DFT results

formula; symmetry; system; functional; net atomic charge of Cd from Bader analysis, defect charge state -2 [e]
ordered Hf0.5Zr0.5O2; P-1, no. 2; Cd(Zr) defect, ordered alloy; r2SCAN meta-GGA; 1.37